DFT results

crystal  space group  experiment  functional  remark  E_f [eV per atom]
Y2InN  R-3m, No. 166  -  LAK  -  -1.15
YPtSb  F-43m  -  LDA  -  -1.26
HfZrZn2  P4mm, No. 99  -  r2SCAN  -  -0.17
MgNa2SiSe4  I-42m, No. 121  -  SCAN  -  -1.02
Ta2NbVS8  Pmm2, No. 25  -  LDA  doubtful: it includes the strain energy of another functional's geometry  -1.14
SrO4Br2  Ccce, No. 68  -  PBEsol+D3(BJ)  doubtful: it relaxed to a cell whose proportions differ from the given one's by over 8%  -1.18
RhPtZnIn  Pmmm, No. 47  -  HSE06  -  -0.66
ZnCd5S4Te2  P1, No. 1  -  r2SCAN  -  -0.72
HfSnGe2O8  Cmmm, No. 65  -  r2SCAN  -  -2.24
In2CO  R-3m  -  PBEsol  -  -0.04
Zr7NbPd2  Amm2, No. 38  -  PET-MAD-S 1.6 (machine-learned potential)  -  -0.24
TiPtSSe3  P3m1  -  RPA@r2SCAN  -  -0.81
zirconium orthogermanate  Cmmm, No. 65  -  LDA  doubtful: it includes the strain energy of another functional's geometry  -2.83
AgGa2AsTe2  I-4m2, No. 119  -  PET-MAD-S 1.6 (machine-learned potential)  -  -0.36
Na2HfWO6  R-3, No. 148  -  r2SCAN  -  -2.74
BaZnOTe  Cmcm  -  r2SCAN  -  -1.81
Ag2Sn3  P-3m1  -  rev-vdW-DF2  -  0.12
La2PbTiO6  R-3, No. 148  -  HSE06  -  -2.93
CdB2PbO6  R-3, No. 148  -  r2SCAN  -  -1.90
LaN  P63/mmc  LaN (Fm-3m): formation enthalpy -72 kcal/mol (298 K)  LAK  doubtful: it includes the strain energy of another functional's geometry  -1.54
Hf4N  Pm-3m  -  PBEsol  -  -0.76
HgZnSe2  I-42d  -  r2SCAN+SOC  -  -0.56
LaPt2Zn2  P4/mmm  -  MACE-MPA-0 (machine-learned potential)  -  -0.83
TaNi2Cu  Pmmm, No. 47  -  LDA  doubtful: it includes the strain energy of another functional's geometry  -0.14